First-principles data

## ordered Al1.5Ga0.5O3 (space group Cm, No. 8), neutral missing O atom (site 2 of 6), 40-atom supercell, elemental reference states
PBE+D3 results
remark: doubtful: it includes the strain energy of another functional's geometry
energy of formation: 6.23 eV

## alpha-NaS (space group P-62m, No. 189), substitutional Br on the S site (site 2 of 2), 16.7% Br-doped
revPBE+D3(BJ) results
remark: doubtful
M_tot per cell: 0.200 μB
largest local magnetic moment (spin contribution): 0.126 μB

## (110)-oriented fcc Cu surface, 7.6 Å slab
revPBE results
surface formation energy: 1.78 J/m²
experimental value: Cu (Fm-3m): mean surface energy = 1.67 J/m² (near melting point)

## α-LiAlO2 (space group R-3m), (11-20) surface, 12.7 Å film
PW91 results
ionization potential (IP): 5.90 eV

## Cd2SSe2Zn (space group Cm, No. 8), substitutional Cu on the Zn site (next to 1 S and 3 Se), 16.7% Cu-doped
LDA results
remark: doubtful
M_tot per cell: 0.492 μB
largest local magnetic moment (spin contribution): 0.149 μB

## face-centered cubic Hf, neutral interstitial Hf, 27-atom supercell
PBE results
DOS within ~0.4 eV of E_F: 1.275 states/eV per atom

## ordered AlTe0.5Se0.5, neutral missing Te atom in a sheet, 36-atom supercell
HSE06@PBE results
remark: doubtful
conduction band minimum below the vacuum level: 3.83 eV

## (010)-oriented alpha-OTi surface (space group C2/m, No. 12), 6.2 Å slab
SevenNet-0 (machine-learned potential) results
surface formation energy: 0.78 J/m²

## Se4TaTi (space group P-6m2, No. 187), neutral Ti-on-Ta antisite defect, 24-atom supercell, elemental reference states
PBE+D3(BJ) results
energy of formation: -0.48 eV

## (11-20)-oriented hexagonal-diamond Ge surface, d_slab = 6.1 Å, hydrogen termination
PBE results
excess energy per unit surface area vs. the bulk and free H2 molecules: 0.321 J/m²

## (111)-oriented vacancy-ordered double perovskite Cs2I6Zr surface, 6.7 Å slab
PBEsol results
conduction band minimum below the vacuum level: 3.77 eV

## (100)-oriented AlIn2Sb3 surface (space group I-4m2, No. 119), 6.8 Å slab
PBE+D3 results
conduction band minimum below the vacuum level: 4.57 eV

## AlGaIn2O6 (space group R3, No. 146)
LAK results
directional harmonic mean hole mass ⟨1/m_h*⟩⁻¹: 1.868 mₑ

## BaHfO6SrTi (space group Pmm2, No. 25)
revPBE results
remark: doubtful: it includes the strain energy of another functional's geometry
formation energy from the elements: -3.00 eV/atom

## (001)-oriented MgO6Ta2 surface (space group P4_2/mnm, No. 136), 13.8 Å slab
PBEsol results
mean NN distance: 1.928 Å
distance between the top and bottom atomic planes of the slab: 13.10 Å
minimum distance between any two atoms: 1.850 Å

## Hf2NiSi8Ti (space group Pm, No. 6), neutral interstitial Hf, 24-atom supercell, elemental reference states
PBEsol results
energy of formation: 2.35 eV

## (100)-oriented rutile O2V surface (space group P4_2/mnm, No. 136), 11.4 Å slab
PBEsol results
surface formation energy: 0.70 J/m²

## MgZn4S5 (space group I-4), (100) surface, 17.1 Å film
PBEsol results
conduction band minimum below the vacuum level: 4.46 eV

## (10-10)-oriented anti-CdI2-type OTi2 surface (space group P-3m1, No. 164), 10.2 Å slab
PBEsol results
DOS within ~0.2 eV of E_F: 1.199 states/eV per atom

## Ni2MnIn (space group Fm-3m), (110) surface, 6.3 Å film
RPBE results
calculated VBM–CBM gap: 0.00 eV

## AlAs6Ga5 (space group P3m1, No. 156)
PBEsol results
cell parameter a: 4.009 Å
lattice parameter c: 19.83 Å

## (001)-oriented ordered Hf0.5Ti0.5O2 surface (space group P2/c, No. 13), 5.1 Å slab
r²SCAN results
ionization potential (IP): 6.34 eV

## ordered W0.5Mo0.5Se2 (space group Pmma, No. 51), nanosheet, 2 monolayers
PET-OMat-S+D3(BJ) (machine-learned potential) results
cleavage energy E_cl: 0.57 J/m²

## AuCuSnBi (space group P3m1), neutral Cu vacancy, 36-atom cell, from the pure elements
PBE results
energy of formation: 0.03 eV

## (010)-oriented ordered Sn0.5Ge0.5O2 surface (space group Cmmm, No. 65), 9.8 Å slab
rigid-ion Morse (force field) results
surface formation energy: 1.95 J/m²

## Ag3Rh (space group Cmmm, No. 65)
revTPSS results
remark: doubtful: it includes the strain energy of another functional's geometry
formation energy from the elements: 0.17 eV/atom

## (11-20)-oriented ordered InP0.5Sb0.5 surface (space group R3m, No. 160), 8.8 Å slab
PET-OMat-S (machine-learned potential) results
surface formation energy: 0.35 J/m²

## Bi4GeTe7 (space group P-3m1, No. 164), neutral missing Te atom (site 4 of 4), 36-atom supercell, elemental reference states
r2SCAN+rVV10 results
remark: doubtful
energy of formation: 1.82 eV

## (010)-oriented Al2AsGa3Sb4 surface (space group Cm, No. 8), 6.4 Å slab
SCAN results
remark: doubtful: it includes the strain energy of another functional's geometry
surface formation energy: 0.67 J/m²

## rutile-type O2W
PBE results
remark: doubtful: it includes the strain energy of another functional's geometry
formation energy from the elements: -1.90 eV/atom
experimental value: O2W (monoclinic, P21/c): formation enthalpy = -589.5 kJ/mol (298 K)

## ScSbSeTe2 (space group R3m)
LDA results
remark: doubtful
DOS within ~0.4 eV of E_F: 0.059 states/eV per atom

## MgO6Sn5 (space group Pmm2, No. 25), nanosheet, 2 monolayers
rVV10 results
CBM effective mass: 0.66 mₑ